We ran HLE16 on RuAg$_2$O$_2$F$_4$ (space group C2/m) and found that its calculated smallest direct gap is 0.895 eV. When FeGaO$_4$ (space group I4$_1$md) (-0.8% (001) biaxial strain) is calculated with HSE12s (remark: doubtful: the gap is so narrow that the bands may be crossed or inverted), the calculated band gap is 0.12 eV.